| Formula | Symmetry | Case | Functional | Remark | Result |
|---|---|---|---|---|---|
| CsPdO6Br | P312 | +2.25% biaxial strain in the (11-20) plane, other dimensions held | HLE17 | - | calculated bandgap 1.66 eV |
| Co4RuSi5 | P4/m | - | SevenNet-l3i5 (machine-learned potential) | doubtful: it relaxed to a cell whose proportions differ from the given one's by over 8% | Hill shear modulus 29.12 GPa; E_Hill 82.69 GPa; single-crystal elastic constant C11 200.9 GPa; single-crystal elastic constant C12 147.0 GPa; single-crystal elastic constant C13 191.0 GPa; single-crystal elastic constant C33 225.2 GPa |
| ordered AlZrTe0.5Se0.5 | P4mm | (110)-plane biaxial strain: +2% | OFR2 | doubtful | refractive index at a wavelength of 589 nm 2.703 |
| potassium metaniobate | P4mm | +1.8% shear deformation between [110] and [001] | vdW-DF2 | - | strain energy Es -0.202 meV per atom; shear stress σs 1.000 GPa |
| C4H12Br4FeAs | F-43m | +4.5% shear deformation between [001] and [110] | HSE06+D3 | - | largest atomic spin magnetic moment 3.949 Bohr magnetons; strain energy Es 0.390 meV per atom; shear stress σs 0.165 GPa |
| In5SbS9 | P31m | - | r2SCAN+D3(BJ) | - | harmonic average of the effective mass of holes over crystal directions 1.686 m_e |
| La6Sn3N2 | I4/mmm | - | MACE-MPA-0 (machine-learned potential) | - | lowest ω_opt(Γ) (< 0 if imaginary) 29.72 cm-1 |
| Ta5Mn4Ni | P4/mmm | - | PBEsol | - | lowest ω_opt(Γ) (< 0 if imaginary) 48.65 cm-1 |
| TiFe2Ga5 | I4/mmm | - | PBEsol+DMFT | - | largest long-lived d-shell local moment in the paramagnetic state 1.737 Bohr magnetons; largest instantaneous d-electron local moment 2.266 Bohr magnetons; ratio of the quasiparticle effective mass to the band mass 4.108 |
| LiIrS2 | P-3m1 | - | evGW0@PBEsol | - | calculated direct band gap 2.034 eV |
| LaHfPO6 | P312 | lattice parameters set to LaHfSbO6 values | PBEsol | - | calculated direct band gap 2.700 eV |
| Ta2O5 | Cmmm | +5.4% shear strain between [001] and [100] | PBEsol | - | strain energy Es 7.896 meV per atom; shear stress σs 3.412 GPa |